formula & symmetry & system & functional & remark & result \\
\hline
gaseous SnH3(NMe2) & - & name: (dimethylamido)trihydridotin & ωB97M-V//ωB97X-D3(BJ) & the ion is at best metastable & Sn 5p contribution to the orbital occupied by the extra electron at the optimized anion geometry 42 %; N 2p contribution to the orbital occupied by the extra electron at the optimized anion geometry 18 %; H 1s contribution to the orbital occupied by the extra electron at the optimized anion geometry 17 %; Sn 5s contribution to the orbital occupied by the extra electron at the optimized anion geometry 15 %; excess-electron orbital weight outside the occupied free-atom shells (relaxed anion) 5 %; RMS radius of the excess-electron orbital in the relaxed anion 2.2 Å \\
amorphous SiO2 on amorphous InGaZnO4 & - & Si atom (bonded to 4 O at 1.59 to 1.63 Å; 2.7 Å from the defect's centre; 2.2 Å into the amorphous SiO2 from the interface) at an O vacancy (charge +2; 3.0 Å into the amorphous SiO2 from the interface) in a stack & HSE06 ΔSCF & atoms' shifts narrowly missed their lab check; one small model of the interface; includes a wider rearrangement of the stack; atoms move off their sites; the frozen core made Si's shifts 12% too large in test molecules; not converged with the cell's size & Si 2p core-level shift with respect to the mean binding energy in the interior of a-SiO2 without the defect 0.83 eV \\
unimolecular gas-phase decomposition of HfCl4(OH2) to HfCl4 + H2O & - & - & ωB97M-V//ωB97X-D3(BJ) & not checked against measurements & BDE(0 K) 0.65 eV \\
gas-phase reaction HfH4 + H2O → HfH3(OH) + H2 & - & - & ωB97M-V//PBE0-D3(BJ) & not checked against measurements & reaction enthalpy at 298 K -206.4 kJ mol⁻¹; reaction free energy at 298 K and 1 bar -204 kJ mol⁻¹; reaction free energy at 500 K and 1 bar -203 kJ mol⁻¹; reaction free energy at 700 K and 1 bar -204 kJ mol⁻¹ \\
MgF2(110) & - & reaction Mg* + F* + SiH4(g) → MgH* + SiH3F(g) at a top Mg atom (originally bonded to 5 F), surface area of 1.58 nm² per cell & HSE06-D3(BJ)//r²SCAN+rVV10 & not checked against measurements; a state may be metastable & reaction energy of the ligand uptake step 1.34 eV \\
fluorinated α-Al2O3(0001) with 10.2×10¹⁴ F/cm² & - & reaction Al(OCH3)2* + F* + Si(CH3)3(OCH3)(g) → Al(OCH3)3* + SiF(CH3)3(g) at a top Al atom (originally bonded to 3 F and 3 O), 1.37 nm² supercell with the surface rebuilt & r²SCAN+rVV10 & not checked against measurements; the starting site has a lower form; the surface has many rebuilt forms, and lower ones may exist & reaction energy of the ligand uptake step -0.44 eV \\
gaseous VI3⁺ & - & doublet, cation of: vanadium triiodide & ωB97X-D3(BJ) & - & zero-point vibrational energy 0.073 eV \\
B20 CoSi(001) / 4 atomic planes of hcp Ru(0001) / B20 CoSi(001) junction & - & stack listed bottom to top, 5:15:5 surface unit cells, maximum strain 1.7%, twist between close-packed rows of successive crystals 3° then 3° & r²SCAN + Landauer transport & this method missed its lab check on sharp joins of pure metals; an idealized interface; sensitive to the cell, as the crystal has few channels & spin-up resistance-area product 95.5 fΩ m²; RA_↓ 112 fΩ m² \\
V_O near the Si4O5N2/Si(001) interface & - & d = 4.3 Å into a-Si4O5N2 from interface 1, 2 Si nearest neighbors, E_F − E_V(Si) = 0, O2-molecule chemical potential & DFT-HSE06 & one site in one model; not checked against measurements & defect formation energy in charge state +2 7.78 eV; defect formation energy in charge state +1 7.67 eV; defect formation energy in charge state 0 5.45 eV \\
wurtzite GaN with Mg on 16.7% of the cation sites and Si on 16.7% of the cation sites & - & (0001) film at 0% biaxial strain, one quasi-random Ga32Mg8Si8N48 cell, single domain & DFT (LDA) & not checked against measurements & 33 component of the piezoelectric stress tensor e 0.97 C m⁻²; 31 component of the piezoelectric stress tensor e -0.49 C m⁻²; 15 component of the piezoelectric stress tensor e -0.33 C m⁻²; effective thin-film piezoelectric coefficient e31,f -0.76 C m⁻² \\
interstitial Y in a-SiCN:H with 39 at.% H & - & charge state +2, averaged over the lowest-energy site in each cell & DFT-r2SCAN & this method missed its lab check; the glass is a bond-switching model; charge or spin leaves the guest in some cells & nearest-neighbor distance of Y 2.21 Å \\
amorphous phase of In-Ga-Zn-O with 3:1:2 cation stoichiometry & - & O atom (bonded to 1 In and 3 Zn; 3.69 Å from the defect) at an O vacancy (charge +2; the missing O was bonded to 2 In and 1 Ga; nearest metals Ga at 2.4 Å, In at 2.6 Å, Ga at 3.2 Å, In at 3.3 Å and Zn at 3.4 Å) & LAK on r²SCAN geometries & such values missed their lab check; a learned potential made the glass & ¹⁷O quadrupole coupling constant (C_Q) 2.96 MHz \\
freestanding (010)-oriented Hf0.5Zr0.5O2 thin film 6 cation layers thick, cut from the ferroelectric orthorhombic Pca2_1 phase & - & P_s along c, interleaved Hf and Zr atomic layers, double-sided H2O adsorption, 3 per side per 27 Å² cell & r²SCAN+rVV10 & not checked against measurements & mean Bader charge on H2O at the surface with no bonds to cations -0.01 e \\
ZnInGaO4 & R3m, no. 160 & boron atom occupying a gallium lattice site, ordered model, q = +2, B relaxed off-site, without phonon–carrier scattering, n_def = 1×10²⁰ cm⁻³ & PBEsol (partly with r²SCAN force constants) + T-matrix and Boltzmann transport & the same calculation in r2SCAN missed its lab check on dopants that give free carriers; the defect's scattering is probably a little low; the real, disordered material conducts heat much less well & average inverse phonon lifetime due to defects at 0.5 THz 0.10 ns⁻¹; average inverse phonon lifetime due to defects at 1 THz 1.5 ns⁻¹; average inverse phonon lifetime due to defects at 1.5 THz 9.0 ns⁻¹; average inverse phonon lifetime due to defects at 2 THz 39 ns⁻¹; average inverse phonon lifetime due to defects at 3 THz 88 ns⁻¹; average inverse phonon lifetime due to defects at 4 THz 96 ns⁻¹ \\
amorphous phase of In-Ga-Zn-O with 4:2:3 cation stoichiometry & - & In atom (with a share of the trapped electrons; neighbours O at 2.13, 2.13 and 2.26 Å; nearest metal In at 2.81 Å; 1.49 Å from the defect) at an O vacancy (charge 0; the missing O was bonded to 3 In; nearest metals In at 1.5 Å, In at 2.1 Å, In at 2.5 Å, Zn at 2.8 Å and Zn at 3.3 Å) & HSE06 on r²SCAN geometries & such values missed their lab check, which had only other elements; a learned potential made the glass & ¹¹⁵In NMR quadrupolar coupling parameter C_Q 286 MHz; EFG asymmetry parameter η 0.42 \\
bare Ru(0001) & - & surface Ru atom (bonded to 9 Ru, and to N and Ti of the adsorbate; 0.1 Å above the adsorbate-free surface's top heavy atom; one of 2 alike) beside the adsorbed product of the step Ti(NMe2)3* → Ti(NMe2)2* + NMe2* (earlier: Ti(NMe2)4 dissociates at its bond to NMe2), coverage 0.99 per nm² & r²SCAN ΔSCF on r²SCAN+rVV10 geometries & its lab check passed, but had no case like this; the product may have lower forms & binding energy E_b of the ruthenium 3d5/2 level with respect to the Fermi energy after calibration to one experimental line 279.80 eV; Ru 3d5/2 BE shift from the substrate signal -0.19 eV; Ru 3d5/2 XPS shift due to initial-state effects, measured from the substrate's own peak -0.14 eV; ΔBE_final(Ru 3d5/2) vs. substrate peak -0.05 eV \\
bare W(110) & - & reaction [C2H3O2]* + Hf(OiPr)4 → OiPr* + [C2H3O2]Hf(OiPr)3* (Hf(OiPr)4 = tetraisopropoxohafnium) at a full inhibitor layer of acetic acid (bound by AcOH → C2H3O2* + ½ H2; 7.4 per nm²), 1.48 nm² cell, gas at 10 Pa & transition-state theory on rev-vdW-DF2//r²SCAN+rVV10 & not checked against measurements; from a constrained structure, not a true saddle; the final products' energy is unknown; with estimated vibrations & log10 of the net turnover frequency in s⁻¹ at 150 °C, neglecting competing reactions -85.2; log10 of the net turnover frequency in s⁻¹ at 250 °C, neglecting competing reactions -70.0; log10 of the net turnover frequency in s⁻¹ at 350 °C, neglecting competing reactions -59.7 \\
co-substituted orthorhombic HfO2 (space group Pbcn, No. 60) with cation-site occupancies of 12.5% Y and 6.25% Ge and 3.12% of the O sublattice unoccupied to balance the charge & - & zero pressure, one Hf26Y4Ge2O62 SQS & HSE06 on r²SCAN+rVV10 geometries & not checked against measurements & offset of the highest occupied level from that of the polar Pca2_1 phase, aligned at the anions -0.26 eV; E_CBM − E_CBM(polar Pca21 phase), aligned at the anions -0.44 eV \\
gaseous AlCl3(OH2)⁺ & - & doublet, cation of: aquatrichloroaluminium & ωB97X-D3(BJ) & - & zero-point vibrational energy 0.820 eV; lowest harmonic wavenumber ν̃_min 75 cm⁻¹; highest harmonic frequency 3828 cm⁻¹ \\
quartz (SiO2) & P3221, no. 154 & nitrogen in an interstitial position & DFT-HSE06 & a lower state may be missing; this method missed its lab check on levels & zero-phonon line (ZPL) for hole capture at q = -1 4.76 eV; reorganization energy for hole capture by the q = -1 defect 2.46 eV; mean phonon energy of the q → q + 1 hole-capture transition with q = -1 84 meV; classical activation energy for non-radiative capture of a hole by the defect with charge -1 0.54 eV; emission peak energy for radiative hole capture in charge state -1 2.31 eV; luminescence band width at 300 K for capture of a hole by the defect with charge -1 1.11 eV \\
T-phase (P42/nmc) HfO2 (101) film with 6 layers of metal ions and vacuum on both sides & - & orientation given for a 3.6 × 3.6 × 5.2 Å bulk cell, uncapped, calcium doping in the second cation plane, 1 Ca in place of Hf with 1 oxygen vacancy per 45 Å² cell & r²SCAN+rVV10 & not checked against measurements; the doped film is only metastable; the k-mesh can miss a band edge & vacuum level on the side nearer the dopants minus the valence band edge energy 6.26 eV; ionization energy (IE) on the side opposite the dopants 7.16 eV; electron affinity (EA) at the face closest to the dopants 1.81 eV; electron affinity of the far surface 2.71 eV; calculated band gap E_g (counting any surface states) 4.45 eV \\
a-Si3N4 with an areal density of 4.3 per nm² for NH2 and 4.3 per nm² for NH & - & SiCl4 adsorbed, A = 1.16 nm² per cell & transition-state theory on rev-vdW-DF2//r²SCAN+rVV10 & not checked against measurements; includes a surface proton's move; one patch of a glass that a learned potential made; the slab has a lower form & Arrhenius activation energy of molecular desorption at 250 °C 0.88 eV; lg(k_des/s⁻¹), molecular desorption, T = 150 °C 6.4; lg(k_des/s⁻¹), molecular desorption, T = 250 °C 8.4; lg(k_des/s⁻¹), molecular desorption, T = 350 °C 9.8; lg(k_des/s⁻¹), molecular desorption, T = 450 °C 10.7 \\
initial complex of Ga(C2H5)3 with AlCl3 on the gas-phase ligand-exchange pathway to Ga(C2H5)2Cl + Al(C2H5)Cl2 & - & calculated as a singlet & PW6B95-D3(BJ)//ωB97X-D3(BJ) & not checked against measurements & relative enthalpy ΔH at 298 K (isolated reactants taken as zero) -46.2 kJ mol⁻¹ \\
gaseous MoOI2 & - & - & ωB97M-V//PBE0-D3(BJ) & - & multiplicity of the lowest-energy spin state 3 \\
SrPd2Bi2 & P21/m, no. 11 & DFT-r2SCAN optimised structure, b_0 < a_0 < c_0 & DFT-HSE06 & without dispersion, so weakly bound layers or chains may lie too far apart & ρ×λ figure of merit (constant mean free path, from the isotropic average of the conductivity tensor) 19.8 ×10⁻¹⁶ Ω m² \\
an O vacancy in amorphous Ga-Zn oxide (Ga:Zn = 1:5) & - & 150-atom sample no. 7, Fermi level at the conduction band minimum, against ½O2 & HSE06 (relaxed in HSE06) & a learned potential made the glass; not checked against measurements; corrected for the glass's own relaxation & formation energy of the most stable site plus percolation barrier for migration, charge +2 3.93 eV \\
Ta2N & P-3m1, no. 164 & - & TASK & not checked against measurements & Sharvin conductance per unit area through the (0001) plane 0.927 ×10¹⁵ S/m²; Sharvin conductance per unit area through the (10-10) plane 0.709 ×10¹⁵ S/m²; Sharvin conductance per unit area through the (11-20) plane 0.711 ×10¹⁵ S/m²; Sharvin conductance per unit area through the (10-11) plane 0.764 ×10¹⁵ S/m²; orientation-averaged ballistic conductance per unit area 0.780 ×10¹⁵ S/m² \\
bare W(110) versus methylated amorphous SiO2 (a model of SiOCH), with 2.8 Si-CH3 and 1.4 OH per nm² & - & initial uptake of tetrakis(dimethylamido)hafnium after the inhibitor 3-hexyne (100 Pa; a layer with a one-molecule gap in each cell wherever it stays), precursor at 10 Pa & transition-state theory on rev-vdW-DF2//r²SCAN+rVV10 (no better than guessing on published processes) & this method missed its lab check on sticking probabilities; first steps on ideal surfaces, not a film's selectivity; one patch of a glass that a learned potential made; the slab may have a lower form; this approach missed its lab check on selectivity; uptake on SiOCH may be too high; uptake on W(110) is rough & log10[uptake rate on W(110) / uptake rate on SiOCH] at 150 °C -10.4; log10[uptake rate on W(110) / uptake rate on SiOCH] at 250 °C -10.5; log10[uptake rate on W(110) / uptake rate on SiOCH] at 350 °C -10.5 \\
interstitial Cu impurity in hydrogenated silicon nitride dielectric (amorphous SiN:H, [H] = 20 at.%) & - & charge state +1, E_F at midgap, averaged over the lowest-energy site of each cell & DFT-r2SCAN & not checked against measurements; the glass is a bond-switching model; the glass settled further in some cells; the guest binds to a flaw of the glass in some cells & solution energy with bulk copper as the reference state 1.57 eV; solution energy relative to a free Cu atom -2.33 eV \\
amorphous HfO2 between Ti3AlC(001) electrodes & - & O atom (bonded to 2 Hf at 2.00 to 2.05 Å and 1 Ti at 2.02 Å; 2.0 Å into the amorphous HfO2 from the electrode's outer plane) in a stack & LAK ΔSCF on r²SCAN geometries & atoms' shifts narrowly missed their lab check; one small model of the interface; the stack's own moments are left out; the shift's zero is unsure by a few tenths of an eV & oxygen 1s binding energy minus its average over the amorphous HfO2 region 3 to 5.5 Å away from the metal -0.60 eV \\
gaseous WMe3⁺ & - & cation of: trimethyltungsten & ωB97M-V//ωB97X-D3(BJ) & a ground state's spin is unsure & ground-state 2S + 1 value 3 \\
Rh & Fm-3m, no. 225 & C_i diffusion & RPBE + harmonic transition-state theory on rescaled r²SCAN geometries and vibrations & the same calculation in r2SCAN missed its lab check on diffusivities & log₁₀ D (D in m²/s) at 100 °C -27.5; log₁₀ D (D in m²/s) at 400 °C -18.0; log₁₀ D (D in m²/s) at 800 °C -13.6; apparent activation energy of the diffusion coefficient at 400 °C 1.58 eV; log₁₀[D₀/(m² s⁻¹)] at 400 °C -6.2 \\